Task: estimate the DFT (r2SCAN) result for KReCl4F2 [I4/mmm, No. 139].
Answer: energy of formation -1.59 eV per atom

Q: What does SevenNet-l3i5 (machine-learned potential) give for Na2AgAsS4 [I-4, No. 82]?
A: The energy of formation is -0.54 eV per atom.

Task: estimate the mBEEF result for BaPd2Ga [P63/mmc] (remark: doubtful: it includes the strain energy of another functional's geometry).
Answer: energy of formation -0.79 eV per atom

Q: What does hybrid DFT (HSE06) give for Zr2V2CuAg3Ga8 [Fmm2, No. 42] (remark: doubtful)?
A: The energy of formation is -0.21 eV per atom.